Simulation summary

Compound	Symmetry	Functional	Incompressibility [GPa]
trigonal Gd<sub>6</sub>O(CO<sub>3</sub>)<sub>6</sub>(OH)<sub>4</sub>	P3, trigonal	r2SCAN	108
Pb2InTe2Br	P21/m	r2SCAN+rVV10	33
orthorhombic Mg<sub>2</sub>ZnWN<sub>4</sub>	Pmn2<sub>1</sub>, orthorhombic	r2SCAN+rVV10	143
hexagonal ordered MnSb<sub>0.5</sub>As<sub>0.5</sub>	P-6m2, hexagonal	r2SCAN	57
Th3Sc3Hf4Pt7Au3Pb7Sn3	R3m	r2SCAN+rVV10	120
cubic ordered Cd<sub>0.75</sub>Zn<sub>0.25</sub>S	P-43m, cubic	r2SCAN	64
triclinic FeGa<sub>3</sub>O<sub>6</sub>	P-1, triclinic	r2SCAN+U	175
orthorhombic LaYAl<sub>2</sub>O<sub>6</sub>	Pmc2<sub>1</sub>, orthorhombic	r2SCAN	198
monoclinic SrYMgTaO<sub>6</sub>	Pc, monoclinic	r2SCAN	154
monoclinic Sm<sub>3</sub>Ru<sub>2</sub>Ge<sub>4</sub>	C2/m, monoclinic	r2SCAN	104
monoclinic In<sub>3</sub>AsSe<sub>3</sub>	Pm, monoclinic	r2SCAN+rVV10	34
hexagonal ordered Cd<sub>0.75</sub>Zn<sub>0.25</sub>	P6<sub>3</sub>/mmc, hexagonal	r2SCAN+rVV10	58
orthorhombic Ra<sub>2</sub>MnO<sub>3</sub>	Pnma, orthorhombic	r2SCAN+U	73
monoclinic BiAsS<sub>4</sub>	P2<sub>1</sub>, monoclinic	r2SCAN+rVV10	21
hexagonal Y<sub>7</sub>ThB<sub>16</sub>	P6/mmm, hexagonal	LDA	169
orthorhombic Ti<sub>2</sub>Fe<sub>2</sub>Ru<sub>2</sub>AlSiH	Pmmm, orthorhombic	r2SCAN	203
orthorhombic Cs<sub>2</sub>LiPO<sub>4</sub>	Cmc2<sub>1</sub>, orthorhombic	r2SCAN	33
Co2Cr3O12	R-3	r2SCAN	43
tetragonal trilithium vanadate (Li<sub>3</sub>VO<sub>4</sub>)	I-42m, tetragonal	r2SCAN+rVV10	73
monoclinic Hf<sub>4</sub>TiC<sub>4</sub>N	C2/m, monoclinic	r2SCAN	253
La9GaSe11	C2	r2SCAN+rVV10	68
hexagonal NaCuTe	P6<sub>3</sub>/mmc, hexagonal	r2SCAN+rVV10	38
trigonal YHf<sub>2</sub>N<sub>3</sub>	P-3m1, trigonal	r2SCAN	241
Pt3ZnSi5	C2/c	r2SCAN	164
rhombohedral Li<sub>2</sub>Pd<sub>2</sub>Be	R-3m, rhombohedral	r2SCAN	88
Hf9GeSi4	I4/mcm	r2SCAN	146
As32 Na1 Sc36 Te8	No. 12	r2SCAN+rVV10	79
Ti4NbSbO13	P2/m	r2SCAN+U	181
monoclinic Bi<sub>23</sub>MoSe<sub>30</sub>S<sub>6</sub>	Cm, monoclinic	r2SCAN+rVV10	28
monoclinic Ba<sub>2</sub>Ir<sub>3</sub>O<sub>8</sub>	C2/m, monoclinic	r2SCAN	121
cubic Ca<sub>2</sub>Th<sub>2</sub>Ge<sub>3</sub>	I2<sub>1</sub>3, cubic	r2SCAN	62
orthorhombic Ba<sub>5</sub>Ta<sub>8</sub>Te<sub>9</sub>	Cmmm, orthorhombic	r2SCAN	40